Simulation summary

crystal & space group & case & theory & remark & result & experiment \\
\hline
Ca$_{3}$InO & Pm$\bar{3}$m & - & SOGGA11 & - & mean density of states in a window of roughly ±0.4 eV centred on E$_{F}$ 0.548 states/eV per atom & - \\
Zr$_{3}$SeS$_{2}$H$_{3}$Cl$_{3}$ & Cm & - & r2SCAN+D3(BJ) & - & cell volume per atom 17.3 Å³ per atom & - \\
ScAlN$_{2}$ & P4/mmm & +2.4% biaxial strain in the (001) plane & HSE & - & perpendicular strain ε$_{⊥}$ along the (001) normal -1.545 % & - \\
Co$_{3}$N & P6$_{3}$22 & - & HISS & doubtful: the cell isn't fully relaxed & cell volume per atom 10.8 Å³ per atom & - \\
Mg$_{3}$Zn$_{3}$S$_{2}$Te$_{4}$ & P3m1 & - & GGA-PBEsol & - & elastic constant C$_{13}$ 30.90 GPa; elastic constant C$_{33}$ 87.87 GPa; elastic constant C$_{44}$ 11.54 GPa; ν$_{VRH}$ 0.347; polycrystalline longitudinal sound velocity 3.982 km/s; v$_{t}$ (polycrystal) 1.926 km/s & - \\
SrCoF$_{6}$ & R$\bar{3}$m & - & PET-OMat-S (machine-learned potential) & - & softest optical mode frequency at q = 0 (negative if unstable) -65.39 cm-1 & - \\
Li2CdI4 & I-42m & - & r2SCAN+rVV10 & - & cell volume per atom 35.7 Å³ per atom & - \\
Al6N2P3As & P3m1 & on the lattice of Ga6N2P3As & r²SCAN & - & mean NN distance 2.160 angstrom; average distance from the Al site to its first coordination shell 2.248 angstrom & - \\
Mo3WO12 & P1 & -1.5% biaxial strain in the (001) plane & HISS+SOC & - & theoretical band gap 3.60 eV & - \\
KTl$_{2}$NbSe$_{4}$ & I$\bar{4}$2m & - & AM05 & - & formation energy from the elements -0.71 eV per atom & - \\
FeAuNi & I4mm & - & LDA (VWN) & - & mean density of states in a window of roughly ±0.2 eV centred on E$_{F}$ 0.987 states/eV per atom; average v$_{F}$ 3.026 10⁵ m/s; spin polarization near the Fermi level -66.34 %; max. atomic spin moment m$_{s}$ 2.640 Bohr magnetons & - \\
BiSCl & P3m1 & - & HSE06+D3 & - & theoretical density 5.326 g/cc; mean NN distance 2.775 angstrom; cell length a 4.022 angstrom; unit-cell edge length c 6.152 angstrom; mean Cl-site bond distance (CN = 3) 2.908 angstrom & BiSCl (Pnma): density = 6.04 g/cm³ (298 K, X-ray) \\
SrMg$_{6}$InGa & P4mm & - & SCAN & - & cell volume per atom 24.4 Å³ per atom & - \\
La$_{3}$Y$_{3}$InGa$_{2}$Ge$_{3}$ & C2 & +1.5% biaxial strain in the (001) plane & r²SCAN & - & softest optical mode frequency at q = 0 (negative if unstable) 66.56 cm-1 & - \\
BaSr$_{2}$Ca$_{3}$ & P4/mmm & - & HSE12s & - & cell volume per atom 52.7 Å³ per atom & - \\
CsKLi$_{2}$Sn$_{2}$S$_{4}$ & Cm & - & r2SCAN+D3(BJ)-ATM & - & CBM effective mass 0.37 m0 & - \\
RbAgTe & P63/mmc & on the lattice of CsAgTe & HSE & - & theoretical minimum vertical band gap 1.082 eV & - \\
Pb$_{2}$Ge$_{2}$STe$_{3}$ & R3m & - & N12 & - & formation energy from the elements -0.18 eV per atom & - \\
CuHf$_8$Rh$_2$Ru & I4/mmm & - & r2SCAN+SOC & - & cell volume per atom 18.5 Å³ per atom & - \\
Ag$_{2}$GaBS$_{4}$ & I$\bar{4}$ & - & GGA-PBEsol & - & bulk modulus B 86 GPa & - \\
Cs$_{2}$La$_{2}$SSe$_{3}$ & P3m1 & - & r²SCAN & - & cell length a 4.443 angstrom; unit-cell edge length c 16.60 angstrom; theoretical density 4.756 g/cc; mean NN distance 3.159 angstrom & - \\
La$_{3}$TlC & Pm$\bar{3}$m & - & GGA-PBEsol & - & mean density of states in a window of roughly ±0.2 eV centred on E$_{F}$ 0.716 states/eV per atom; Hill-averaged shear modulus G$_{H}$ 37.15 GPa; Young's modulus E in the Hill approximation 92.56 GPa; elastic constant C$_{11}$ 114.8 GPa; elastic constant C$_{12}$ 33.60 GPa; elastic constant C$_{44}$ 35.01 GPa & - \\
Li$_{2}$ZnGeTe$_{4}$ & I$\bar{4}$2m & - & TASK & doubtful & harmonic average of the effective mass of holes over crystal directions 0.449 m0 & - \\
gamma-TiAl & P4/mmm & +1.2% shear strain between [001] and [110] & HSE & - & softest optical mode frequency at q = 0 (negative if unstable) 274.9 cm-1 & - \\